Simulation summary

Q: What does PBE0-D3(BJ)//ωB97X-D3(BJ) give for the gas-phase dissociative electron attachment e⁻ + Mo(NtBu)(OH)2 → Mo(NtBu)(OH) + OH⁻ (remark: not checked against measurements; a ground state's spin is unsure)?
A: The E<sub>th</sub> (thermochemical, 0 K) is 2.40 eV.

Q: What does r2SCAN-D4/SMD//B3LYP-D4 give for Si–N bond cleavage by aqueous OH⁻ in the silicon nitride cluster model Si(OH)<sub>3</sub>-NHSiF<sub>3</sub> (extra explicit waters: 3, etchant: 1 M, mechanism: associative) (remark: this method missed its lab check; a lower path may exist; ωB97M-V's Si-N barriers are far below those from measured etch rates)?
A: The activation free energy at 25 °C (largest rise from the reactants or any earlier minimum) is 81.5 kJ mol⁻¹ and the base-10 logarithm of the per-bond Eyring rate in s⁻¹ at 25 °C and an etchant concentration of 1 mol L⁻¹ is -1.5.

Task: estimate the HISS result for a Si dangling bond (backed by two Si and one O) with added H near the interface of HfO2/SiO2 on Si(001) (0.6 Å deep in Si, interface 1, top SiO<sub>2</sub>/Si(001) interface) (remark: one site in one model; shallow levels aren't counted; a lower structure may be missing).
Answer: thermodynamically stable charge state across the entire band gap of Si 0.00 e

Q: What does HSE06 (partly with r2SCAN force constants) + T-matrix and Boltzmann transport give for copper replacing carbon in 3C-silicon carbide (q = +3, Cu relaxed into a vacancy–Cu_i-like complex, phonon–electron scattering omitted, n<sub>def</sub> = 1 × 10^20 cm^-3) (remark: the same calculation in r2SCAN missed its lab check on dopants that give free carriers; from a small supercell, whose images affect the defect strongly)?
A: The average inverse relaxation time for phonon-defect scattering at 2 THz (mass term only) is 0.25 ns⁻¹, the average inverse relaxation time for phonon-defect scattering at 3 THz (mass term only) is 1.6 ns⁻¹, the average inverse relaxation time for phonon-defect scattering at 4 THz (mass term only) is 7.1 ns⁻¹, the average inverse relaxation time for phonon-defect scattering at 6 THz (mass term only) is 110 ns⁻¹, the average inverse relaxation time for phonon-defect scattering at 8 THz (mass term only) is 120 ns⁻¹ and the average inverse relaxation time for phonon-defect scattering at 12 THz (mass term only) is 51 ns⁻¹.